DFT results

Calculations on In9La11Ni4 (Cmmm) (r2SCAN structure, axes c < a < b) with r²SCAN with spin–orbit coupling yield a ρ₀λ product along a (constant mean free path approximation) of 76.0 ×10⁻¹⁶ Ω m², a ρ₀λ product along b (constant mean free path approximation) of 56.2 ×10⁻¹⁶ Ω m², a product of bulk resistivity and electron mean free path for current along c, with constant mean free path of 16.7 ×10⁻¹⁶ Ω m² and a product of bulk resistivity and electron mean free path ρ0λ (constant λ, conductivity averaged over directions) of 33.0 ×10⁻¹⁶ Ω m².

With rev-vdW-DF2 on r²SCAN+rVV10 geometries, we obtain for one HF molecule in densified amorphous SiO2 (at one cell's bottleneck, in a ring of 10 Si and 10 O atoms, centred 1.9 Å from the nearest atom of the undisturbed glass, closest contact H to O 1.55 Å) (remark: not checked against measurements; the glass is a bond-switching model; a lower path may be missing) an overall permeation barrier along the optimal minimum-energy path (MEP) through the glass, referenced to the isolated gas species of 0.74 eV and a migration energy Em (deepest site to the peak of the lowest-barrier path across the glass) of 1.05 eV.